Within DFT (r2SCAN), Ta3InC in Cmcm is found to have a DOS(EF) (with SOC) of 0.33 per eV per atom.
Within r²SCAN+U+rVV10 shifted to the HSE06 gap, NpTiI6 in P-31m is found to have a no(589 nm) of 2.25 and a refractive index nc at 589 nm of 2.84.
Within DFT (r2SCAN), ScCrRh4Ga2 in P4/mmm is found to have a Cr quadrupolar coupling constant CQ (absolute value) of 3.78 MHz, a highest nuclear quadrupole resonance frequency of chromium of 1.93 MHz, a rhodium electric field gradient (Vzz) of -0.61 ×10²¹ V/m² and an EFG asymmetry parameter η at the Rh site of 0.59.
PrOsH5 in Cmcm was studied in DFT (r2SCAN) (remark: 4f levels left out), where its E_hull equals 0.0 meV per atom, its volumetric mass density equals 8.28 g/cm^3 and its ΔHf (incl. SOC) equals -0.480 eV/atom.